Within DFT (PBE), Pt7NiGe4Si4 (Pm) (+1% biaxial strain in the (001) plane) is found to have a lattice constant a of 5.740 Å, a cell parameter along the b axis of 3.677 Å, a lattice parameter c of 12.07 Å, a crystal density of 11.91 g cm⁻³, a mean nearest-neighbor separation of 2.444 Å and a distance from germanium to the closest atom in its first coordination shell of 2.500 Å. Within DFT (r2SCAN), ordered NiSn₀.₇₅Si₀.₂₅ (Pm) ((010)-plane biaxial strain: -1.5%) is found to have a lattice constant a of 5.658 Å, a cell parameter along the b axis of 3.684 Å, a lattice parameter c of 5.915 Å, a crystal density of 8.338 g cm⁻³, a mean nearest-neighbor separation of 2.417 Å and a distance from silicon to the closest atom in its first coordination shell of 2.250 Å. Within DFT (PBEsol), a 2D sheet of GaIn₂Se₃ (uniaxial strain εxx = -0.5%, x ∥ shortest lattice vector) is found to have a lattice constant a of 3.889 Å, a cell parameter along the b axis of 20.39 Å, a mean nearest-neighbor separation of 2.549 Å, a vertical height h between the lowest and highest atoms of 5.527 Å, a distance from gallium to the closest atom in its first coordination shell of 2.457 Å and a longest Ga–neighbour distance in the first coordination sphere of 2.489 Å. Cu₂SrBaO₄ (Amm2) (-0.8% [100] uniaxial strain) was studied in DFT (PBE), where its lattice constant a equals 4.027 Å, its cell parameter along the b axis equals 3.844 Å, its lattice parameter c equals 16.52 Å, its crystal density equals 5.405 g cm⁻³, its mean nearest-neighbor separation equals 2.083 Å and its distance from copper to the closest atom in its first coordination shell equals 1.887 Å. Within DFT (PBE), YLuAl2O6 (P-3m1) is found to have a lattice constant a of 3.418 Å, a lattice parameter c of 11.48 Å, a crystal density of 5.914 g cm⁻³, a mean nearest-neighbor separation of 1.938 Å, a distance from oxygen to the closest atom in its first coordination shell of 1.827 Å and a longest O–neighbour distance in the first coordination sphere of 1.974 Å. Within DFT (PBEsol), NbZrCaKO₆ (F4̄3m) is found to have a lattice constant a of 8.083 Å, a crystal density of 4.520 g cm⁻³ and a mean nearest-neighbor separation of 2.160 Å. Nb₂TaCN₂ (C2) ((100)-plane biaxial strain: +3.6%) was studied in DFT (LDA), where its lattice constant a equals 6.277 Å, its cell parameter along the b axis equals 5.288 Å, its lattice parameter c equals 4.242 Å, its crystal density equals 10.06 g cm⁻³, its mean nearest-neighbor separation equals 2.187 Å and its distance from nitrogen to the closest atom in its first coordination shell equals 2.181 Å. Within DFT (PBEsol), NbHf₂TiO₈ (Pmmm) ((100)-plane biaxial strain: -2.4%) is found to have a lattice constant a of 3.171 Å, a cell parameter along the b axis of 6.551 Å, a lattice parameter c of 6.581 Å, a crystal density of 7.601 g cm⁻³, a mean nearest-neighbor separation of 1.993 Å and a distance from hafnium to the closest atom in its first coordination shell of 2.006 Å. GaIn₃Te₂Se₂ (Cm) (-0.5% [100] uniaxial strain) was studied in PBE+D3(BJ), where its lattice constant a equals 17.18 Å, its cell parameter along the b axis equals 4.101 Å, its lattice parameter c equals 7.118 Å, its crystal density equals 5.551 g cm⁻³, its mean nearest-neighbor separation equals 2.651 Å and its distance from tellurium to the closest atom in its first coordination shell equals 2.691 Å. Within DFT (PBE), Pd₂Pt₂GeSi₃ (Pm) ((001)-plane biaxial strain: +0.5%) is found to have a lattice constant a of 5.721 Å, a cell parameter along the b axis of 3.605 Å, a lattice parameter c of 6.087 Å, a crystal density of 10.05 g cm⁻³, a mean nearest-neighbor separation of 2.453 Å and a distance from silicon to the closest atom in its first coordination shell of 2.415 Å. Within rVV10, AlGa₂B₂N₅ (Imm2) ((001)-plane biaxial strain: -2.4%) is found to have a lattice constant a of 2.859 Å, a cell parameter along the b axis of 14.27 Å, a lattice parameter c of 4.326 Å, a crystal density of 4.856 g cm⁻³, a mean nearest-neighbor separation of 1.691 Å and a distance from gallium to the closest atom in its first coordination shell of 1.916 Å. CrTiC₂ (R3̄m) (-2.4% [0001] uniaxial strain) was studied in DFT (PBEsol), where its lattice constant a equals 2.947 Å, its lattice parameter c equals 14.08 Å, its crystal density equals 5.827 g cm⁻³, its mean nearest-neighbor separation equals 2.050 Å, its distance from titanium to the closest atom in its first coordination shell equals 2.104 Å and its longest Ti–neighbour distance in the first coordination sphere equals 2.104 Å.